{"compound": "single Cs atom on freestanding GaSe monolayer with one Se vacancy in the top Se layer", "system": "adatom site after deposition from below", "method": "r²SCAN+rVV10", "remark": "this method missed its lab check", "height above the sheet's mid-plane [Å]": -5.18}
{"compound": "one V atom on free-standing monolayer 1H-WSe2 with O in place of one Se of the upper face", "system": "at the transition state for passing through", "method": "r²SCAN+rVV10", "remark": "the path crosses beside the opening", "height above the sheet's mid-plane [Å]": 1.64, "Bader charge of V [e]": 0.94, "Hirshfeld moment of V [μB]": 0.98, "net spin moment [μB]": 1, "shortest V-W distance [Å]": 2.25, "shortest V-Se distance [Å]": 2.29}